First-principles data

| Crystal | Space group | Functional | Result | experiment |
|---|---|---|---|---|
| VUO5 | Pbcm | r²SCAN+rVV10 | crystal density 6.72 g/cm³; E_coh 6.63 eV atom⁻¹; D(EF) 0.29 per eV per atom | density 6.71 g/cm³ (single crystal, X-ray diffraction) |
| copper chromium diselenide (CuCrSe2) | R3m | DFT-r2SCAN | crystal density 5.95 g/cm³; decomposition energy ΔEd (compound minus competing phases) 37 meV atom⁻¹; E_coh 3.69 eV atom⁻¹ | - |
| SnPtYLi | F-43m | DFT-r2SCAN | crystal density 9.03 g/cm³; decomposition energy ΔEd (compound minus competing phases) -38 meV atom⁻¹; E_coh 4.65 eV atom⁻¹ | - |
| GaB2P3O12 | I-4 | DFT-r2SCAN | crystal density 2.98 g/cm³; decomposition energy ΔEd (compound minus competing phases) 27 meV atom⁻¹; E_coh 5.70 eV atom⁻¹ | - |
| PdSb6 | R-3 | DFT-r2SCAN | crystal density 7.47 g/cm³; decomposition energy ΔEd (compound minus competing phases) 90 meV atom⁻¹; E_coh 2.82 eV atom⁻¹; D(EF) 0.47 per eV per atom | - |
| Mg4LiSb2As | R-3m | DFT-r2SCAN | crystal density 3.68 g/cm³; decomposition energy ΔEd (compound minus competing phases) 39 meV atom⁻¹; E_coh 2.68 eV atom⁻¹ | - |
| CeNd2TiO7 | Cmc21 | DFT-r2SCAN | crystal density 6.50 g/cm³; decomposition energy ΔEd (compound minus competing phases) 51 meV atom⁻¹ | - |
| PtGeO4 | P2/m | DFT-r2SCAN | crystal density 9.08 g/cm³; decomposition energy ΔEd (compound minus competing phases) 41 meV atom⁻¹; E_coh 4.67 eV atom⁻¹ | - |
| Mg2Pt | Fm-3m | r²SCAN+rVV10 | crystal density 6.77 g/cm³; E_coh 3.85 eV atom⁻¹; D(EF) 0.276 per eV per atom | - |
| BiAc5S4 | I4/m | r²SCAN+rVV10 | crystal density 8.00 g/cm³; decomposition energy ΔEd (compound minus competing phases) 71 meV atom⁻¹; E_coh 5.46 eV atom⁻¹; D(EF) 0.44 per eV per atom | - |
| Ca2TlAsTe4 | Cm | DFT-r2SCAN | crystal density 5.55 g/cm³; decomposition energy ΔEd (compound minus competing phases) 30 meV atom⁻¹; E_coh 3.28 eV atom⁻¹ | - |
| Ru2TaTi | Fm-3m | DFT-r2SCAN | crystal density 11.87 g/cm³; E_coh 6.92 eV atom⁻¹; D(EF) 0.783 per eV per atom | - |
| BePdSi3 | P-4m2 | DFT-r2SCAN | crystal density 4.02 g/cm³; decomposition energy ΔEd (compound minus competing phases) 389 meV atom⁻¹; E_coh 4.23 eV atom⁻¹; D(EF) 0.37 per eV per atom | - |
| GaCuZr | P6_3/mmc | DFT-r2SCAN | crystal density 7.54 g/cm³; decomposition energy ΔEd (compound minus competing phases) 24 meV atom⁻¹; E_coh 4.62 eV atom⁻¹; D(EF) 0.75 per eV per atom | - |
| Li2AgSn2 | I41/amd | DFT-r2SCAN | crystal density 5.67 g/cm³; decomposition energy ΔEd (compound minus competing phases) -27 meV atom⁻¹; E_coh 2.83 eV atom⁻¹; D(EF) 0.22 per eV per atom | - |
| PtCaGe | I4_1md | DFT-PBEsol | crystal density 7.89 g/cm³; D(EF) 0.49 per eV per atom | - |